Computed values

formula & space group & system & method & remark & result \\
\hline
cubic Sc2O3 & Ia-3, No. 206 & Ag_Sc center, site 8a, first coordination shell 6 × O, average site–O distance 2.12 Å & r²SCAN with HSE06 band edges & less sure for a partly filled d or f shell; the host's gap may be too narrow & (−1/−2) defect level above the top of the valence band 2.80 eV; (−1/−2) defect level below the bottom of the conduction band 2.90 eV \\
AlN & - & Cr_Al center, total spin moment of 4 μB in the -1 charge state and 5 μB in the -2 charge state & r2SCAN & this method missed its lab check & (−1/−2) defect level above the top of the valence band 4.46 eV; (−1/−2) defect level below the bottom of the conduction band 0.44 eV \\
BiSbTe3 & P2/m & interstitial Ta, an ordered alloy & HSE06 & an unsure finite-size correction; a lower state may be missing; spin-orbit coupling matters here, and is left out; less sure for a partly filled d or f shell; a charge may not be stable; this method missed its lab check & (+5/+3) defect level above the top of the valence band 0.15 eV; (+5/+3) defect level below the bottom of the conduction band 0.49 eV; (+3/+2) defect level above the top of the valence band 0.39 eV; (+3/+2) defect level below the bottom of the conduction band 0.24 eV; (+2/+1) defect level above the top of the valence band 0.44 eV; (+2/+1) defect level below the bottom of the conduction band 0.20 eV \\
rhombohedral BaTiO3 & R3m, No. 160 & Ir_Ba center & DD-RSH-CAM & spin-orbit coupling matters here, and is left out; less sure for a partly filled d or f shell; an unsure finite-size correction; the carriers may be the host's own; a charge may not be stable & (+7/+4) defect level above the top of the valence band 1.19 eV; (+7/+4) defect level below the bottom of the conduction band 4.00 eV \\
orthorhombic Sb2Se3 & Pnma & Ca on Sb's site, on the 4c site with 6 Se neighbours at a mean 2.95 Å & DD-RSH-CAM & this method missed its lab check & (+1/−1) defect level above the top of the valence band 0.35 eV; (+1/−1) defect level below the bottom of the conduction band 1.02 eV \\
beta-Si3N4 & - & nearest-neighbor Hf_Si–O_i pair, total spin moment of 0 μB in the 0 charge state and 1 μB in the -1 charge state & HISS & one charge is never the lowest (negative U); this method missed its lab check & (0/−1) defect level above the top of the valence band 3.25 eV; (0/−1) defect level below the bottom of the conduction band 3.38 eV \\
single Au adatom on a free-standing WSe2 (2H) monolayer at 2% biaxial compression & - & - & r²SCAN+rVV10 & such values missed their lab check & (+1/0) defect level above the top of the valence band -0.08 eV; (+1/0) defect level below the bottom of the conduction band 1.84 eV; charge-state transition energy E(+1/0) on the absolute vacuum scale -5.34 eV; (0/−1) defect level above the top of the valence band 1.33 eV; (0/−1) defect level below the bottom of the conduction band 0.44 eV; charge-state transition energy E(0/-1) on the absolute vacuum scale -3.94 eV \\
zinc-blende SiGe & F-43m & B on Si's site next to a vacancy of Si, an ordered alloy, net spin 2 μB at charge -1 and 1 μB at charge -2 & HISS & the spin is unsure; the pair isn't bound at some charges; this method missed its lab check & (−1/−2) defect level above the top of the valence band 1.11 eV; (−1/−2) defect level below the bottom of the conduction band 0.24 eV \\
rutile GeO2 & P4_2/mnm, No. 136 & Rh_Ge center, total spin moment of 2 μB in the +1 charge state and 1 μB in the 0 charge state & r2SCAN & this method missed its lab check & (+1/0) defect level above the top of the valence band 0.24 eV; (+1/0) defect level below the bottom of the conduction band 2.26 eV \\
m-ZrO2 & - & nearest-neighbor Nb_Zr–v_O pair, ground-state configuration in each charge state & r2SCAN & its two charges lie on unlike sites or axes; not checked against measurements & (+1/0) defect level above the top of the valence band 3.25 eV; shift per unit pressure of the (+1/0) defect level measured from the valence band edge, E_T − E_V 15 meV/GPa; linear pressure coefficient of E_CBM − ε(+1/0) -14 meV/GPa \\
MgZn7Se8 & F-43m, No. 216 & Sb_Se center, ordered alloy, 16e Wyckoff site, 4-fold Zn coordination, average bond length 2.47 Å & DD-RSH-CAM & a charge may not be stable; this method missed its lab check & (+3/+2) defect level above the top of the valence band 0.32 eV; (+3/+2) defect level below the bottom of the conduction band 2.88 eV; (+2/+1) defect level above the top of the valence band 0.45 eV; (+2/+1) defect level below the bottom of the conduction band 2.75 eV \\
bixbyite In2O3 & - & nearest-neighbor N_O–Ti_In pair, ground-state configuration in each charge state & r2SCAN & not checked against measurements & (+2/0) defect level above the top of the valence band 0.96 eV; shift per unit pressure of the (+2/0) defect level measured from the valence band edge, E_T − E_V -12 meV/GPa; linear pressure coefficient of E_CBM − ε(+2/0) 46 meV/GPa \\
Zn4SeS3 & P-43m & interstitial Si, an ordered alloy & r²SCAN with HSE06 band edges & a lower state may be missing; an unsure finite-size correction; the host's gap may be too narrow; the guest may have taken a host atom's site & (+4/+2) defect level above the top of the valence band 1.00 eV; (+4/+2) defect level below the bottom of the conduction band 2.04 eV \\
InP & - & nearest-neighbor Si_In–v_In pair, ground-state configuration in each charge state & DD-r²SCAN & - & (−1/−2) defect level above the top of the valence band 0.76 eV; shift per unit pressure of the (-1/-2) defect level measured from the valence band edge, E_T − E_V -23 meV/GPa; linear pressure coefficient of E_CBM − ε(-1/-2) 111 meV/GPa \\
an adatom of Zr on free-standing monolayer ZrNCl (β) & - & - & r²SCAN+rVV10+SOC & depends on the cell's size; a carrier spreads over the cell; the same atoms are lower as another defect; such values missed their lab check & (+2/+1) defect level above the top of the valence band 1.29 eV; (+2/+1) defect level below the bottom of the conduction band 0.90 eV; charge-state transition energy E(+2/+1) on the absolute vacuum scale -5.66 eV \\
rhombohedral perovskite LaAlO3 & - & Be_La center & r²SCAN with HSE06 band edges + a polaron self-interaction correction & r2SCAN misplaces the host's 4f levels; the host's gap may be too narrow; the carriers probably lie mostly on the host's atoms; this method missed its lab check & (0/−1) defect level above the top of the valence band 0.91 eV; (0/−1) defect level below the bottom of the conduction band 4.41 eV \\
wurtzite GaN & P63mc & Ca on Ga's site next to Cd on Ga's site, net spin 0 μB at charge 0 and 1 μB at charge -1 & HSE06 & the spin is unsure; may be a broken-symmetry spin state & (0/−1) defect level above the top of the valence band 0.40 eV; (0/−1) defect level below the bottom of the conduction band 2.81 eV \\
sapphire (Al2O3) & - & nearest-neighbor Ca_Al–v_O pair, ground-state configuration in each charge state & r2SCAN & not checked against measurements & (0/−1) defect level above the top of the valence band 4.24 eV; shift per unit pressure of the (0/-1) defect level measured from the valence band edge, E_T − E_V 5 meV/GPa; linear pressure coefficient of E_CBM − ε(0/-1) 45 meV/GPa \\
Ga interstitial in a-ZrO2 & - & lowest-energy site per supercell, averaged over supercells & DD-PBE0 on r²SCAN geometries & not checked against measurements; a learned potential made the glass; a charge between them is left out, as it didn't stay on the guest & (+3/+1) defect level above the top of the valence band 3.97 eV \\
Pb_Sn in free-standing monolayer 1T-SnSe2 & - & - & rev-vdW-DF2 & such values missed their lab check & (+2/+1) defect level above the top of the valence band -0.52 eV; (+2/+1) defect level below the bottom of the conduction band 1.23 eV; charge-state transition energy E(+2/+1) on the absolute vacuum scale -6.70 eV; (+1/0) defect level above the top of the valence band -0.29 eV; (+1/0) defect level below the bottom of the conduction band 1.01 eV; charge-state transition energy E(+1/0) on the absolute vacuum scale -6.47 eV \\
Mg3CdTe4 & P-43m & interstitial Mo, an ordered alloy & DD-RSH-CAM & a lower state may be missing; spin-orbit coupling matters here, and is left out; less sure for a partly filled d or f shell; this method missed its lab check & (+3/+2) defect level above the top of the valence band 0.48 eV; (+3/+2) defect level below the bottom of the conduction band 2.88 eV; (+2/+1) defect level above the top of the valence band 1.15 eV; (+2/+1) defect level below the bottom of the conduction band 2.21 eV; (+1/0) defect level above the top of the valence band 2.72 eV; (+1/0) defect level below the bottom of the conduction band 0.64 eV \\
Ga7AlAs8 & F-43m, No. 216 & Ta_Al center, alloy with an ordered atomic arrangement & HSE06 & spin-orbit coupling matters here, and is left out; less sure for a partly filled d or f shell & (+1/0) defect level above the top of the valence band 0.62 eV; (+1/0) defect level below the bottom of the conduction band 0.86 eV \\
substitutional Cr on the Mo site of freestanding single-layer Janus MoSSe (2H phase) & - & - & HSE06 & such values missed their lab check & (+1/0) defect level above the top of the valence band -0.09 eV; (+1/0) defect level below the bottom of the conduction band 2.19 eV; charge-state transition energy E(+1/0) on the absolute vacuum scale -6.16 eV; (0/−1) defect level above the top of the valence band 1.66 eV; (0/−1) defect level below the bottom of the conduction band 0.45 eV; charge-state transition energy E(0/-1) on the absolute vacuum scale -4.41 eV \\
Ni interstitial in a-SrTiO3 & - & lowest-energy site per supercell, averaged over supercells & PBEsol on r²SCAN geometries & not checked against measurements; a learned potential made the glass & (+3/+2) defect level above the top of the valence band 0.63 eV; (+2/+1) defect level above the top of the valence band 1.45 eV; (+1/0) defect level above the top of the valence band 2.12 eV \\
tetragonal perovskite PbTiO3 & - & P_O center, Wyckoff 2c, CN = 2 (Ti), d_avg = 1.97 Å & r²SCAN with HSE06 band edges & an unsure finite-size correction; a charge may not be stable; the host's gap is unsure; this method missed its lab check & (+7/+6) defect level above the top of the valence band 1.29 eV; (+7/+6) defect level below the bottom of the conduction band 1.77 eV; (+6/+5) defect level above the top of the valence band 1.52 eV; (+6/+5) defect level below the bottom of the conduction band 1.54 eV \\
GaAs & - & nearest-neighbor Sn_Ga–v_As pair, overall spin moment 1 μB when the defect charge is +1, 0 μB when it is 0, metastable arrangement when it is +1 & HSE06 & one charge is never the lowest (negative U) & (+1/0) defect level above the top of the valence band 0.41 eV; (+1/0) defect level below the bottom of the conduction band 0.94 eV \\
alpha-quartz SiO2 & - & nearest-neighbor Ga_Si–Cu_i pair, ground-state configuration in each charge state & DD-r²SCAN & not checked against measurements & (+1/0) defect level above the top of the valence band 4.88 eV; shift per unit pressure of the (+1/0) defect level measured from the valence band edge, E_T − E_V 39 meV/GPa; linear pressure coefficient of E_CBM − ε(+1/0) 90 meV/GPa \\
YAl3N4 & Cm, No. 8 & Ag_Al center, ordered-alloy cell, site 2a, N coordination number 4, mean interatomic distance to these N atoms 1.96 Å & G0W0@r²SCAN + r²SCAN relaxation energies & less sure for a partly filled d or f shell; the host's gap may be too narrow; not converged with the cell's size; not checked against measurements & (−1/−2) defect level above the top of the valence band 1.44 eV \\
Si2ON2 & Cmc21 & W on Si's site & DD-RSH-CAM & spin-orbit coupling matters here, and is left out; less sure for a partly filled d or f shell; the carriers may be the host's own; a charge may not be stable; the host's gap may be too wide & (−3/−4) defect level above the top of the valence band 7.77 eV; (−3/−4) defect level below the bottom of the conduction band 0.36 eV \\
MgZn3Se4 & P-43m, No. 215 & Rh_Zn center, alloy with an ordered atomic arrangement & r²SCAN with HSE06 band edges & less sure for a partly filled d or f shell; a charge may not be stable; the host's gap may be too narrow & (+2/+1) defect level above the top of the valence band 0.18 eV; (+2/+1) defect level below the bottom of the conduction band 2.46 eV \\
In interstitial in a-Y2O3 & - & lowest-energy site per supercell, averaged over supercells & r²SCAN+rVV10 on r²SCAN geometries & not checked against measurements; a learned potential made the glass & (+3/+1) defect level above the top of the valence band 2.12 eV; (+1/0) defect level above the top of the valence band 3.55 eV \\
InAl3As4 & P-43m, No. 215 & Si_i center, alloy with an ordered atomic arrangement & G0W0@r²SCAN + r²SCAN relaxation energies & a lower state may be missing; not converged with the cell's size; not checked against measurements & (+2/0) defect level above the top of the valence band 1.07 eV \\